Calculated properties

- Al$_{16}$O$_{48}$Sb$_{15}$Sc [R3]: optB86b-vdW formation energy per atom -2.36 eV per atom
- SrB2S4 [R-3]: hybrid DFT (HSE06) theoretical E$_{gap}$ 3.84 eV